First-principles data

Al4Mg3 (R-3m, rhombohedral) by r²SCAN -> unscreened plasma energy of free electrons 7.67 eV, least unscreened plasma energy over polarisations 6.80 eV, lowest plasmon 13.50 eV, plasmonic quality −ε1/ε2 at 633 nm 1.3, sunlight absorbed by an opaque piece 17 %, daylight through a 10 nm film 10 %
Al3Ir4Sc (P4/mmm, tetragonal) by r²SCAN -> unscreened plasma energy of free electrons 3.40 eV, least unscreened plasma energy over polarisations 3.19 eV, lowest plasmon 20.12 eV, sunlight absorbed by an opaque piece 50 %, daylight through a 10 nm film 27 %, width of hyperbolic range 0.00 eV
Zr8C4ON3 (R-3m, rhombohedral) by r²SCAN -> unscreened plasma energy of free electrons 5.28 eV, least unscreened plasma energy over polarisations 4.68 eV, lowest plasmon 16.16 eV, plasmonic quality −ε1/ε2 at 633 nm 1.2, sunlight absorbed by an opaque piece 39 %, daylight through a 10 nm film 68 %
BiCu4Sr2Sb3 (P-4m2, tetragonal) by r²SCAN -> unscreened plasma energy of free electrons 4.61 eV, least unscreened plasma energy over polarisations 2.31 eV, lowest plasmon 13.05 eV, sunlight absorbed by an opaque piece 49 %, daylight through a 10 nm film 31 %, width of hyperbolic range 0.56 eV
Zr3Ru2Si4 (C2/m) by r²SCAN -> unscreened plasma energy of free electrons 3.07 eV, least unscreened plasma energy over polarisations 2.09 eV, lowest plasmon 19.25 eV, sunlight absorbed by an opaque piece 46 %, daylight through a 10 nm film 24 %, width of hyperbolic range 0.00 eV
Pd2RhCr (P4/mmm, tetragonal) by r²SCAN -> unscreened plasma energy of free electrons 5.36 eV, least unscreened plasma energy over polarisations 5.23 eV, lowest plasmon 8.51 eV, plasmonic quality −ε1/ε2 at 633 nm 0.93, sunlight absorbed by an opaque piece 26 %, daylight through a 10 nm film 24 %
C15 ZrMo2 (Fd-3m) by r²SCAN -> unscreened plasma energy of free electrons 5.08 eV, lowest plasmon 10.47 eV, sunlight absorbed by an opaque piece 36 %, daylight through a 10 nm film 11 %, mean interband ε2 from 800 to 2500 nm 39
SnInNi2 (Pmm2, orthorhombic) by r²SCAN -> unscreened plasma energy of free electrons 4.53 eV, least unscreened plasma energy over polarisations 3.14 eV, lowest plasmon 13.11 eV, plasmonic quality −ε1/ε2 at 633 nm 0.54, sunlight absorbed by an opaque piece 40 %, daylight through a 10 nm film 40 %
Cu2Pd3Ca (P6/mmm, hexagonal) by r²SCAN -> unscreened plasma energy of free electrons 4.50 eV, least unscreened plasma energy over polarisations 4.27 eV, lowest plasmon 7.88 eV, plasmonic quality −ε1/ε2 at 633 nm 0.37, sunlight absorbed by an opaque piece 38 %, daylight through a 10 nm film 25 %
ZnSc2N (Cmcm, orthorhombic) by r²SCAN -> unscreened plasma energy of free electrons 2.91 eV, least unscreened plasma energy over polarisations 1.37 eV, lowest plasmon 13.25 eV, sunlight absorbed by an opaque piece 50 %, daylight through a 10 nm film 36 %, width of hyperbolic range 0.00 eV
AlMn3Ti2 (P4/mmm, tetragonal) by r²SCAN -> unscreened plasma energy of free electrons 3.77 eV, least unscreened plasma energy over polarisations 0.79 eV, lowest plasmon 17.03 eV, sunlight absorbed by an opaque piece 46 %, daylight through a 10 nm film 28 %, width of hyperbolic range 0.19 eV
CuIrHf2 (P4/mmm, tetragonal) by r²SCAN -> unscreened plasma energy of free electrons 4.25 eV, least unscreened plasma energy over polarisations 3.98 eV, lowest plasmon 15.77 eV, plasmonic quality −ε1/ε2 at 633 nm 0.07, sunlight absorbed by an opaque piece 44 %, daylight through a 10 nm film 28 %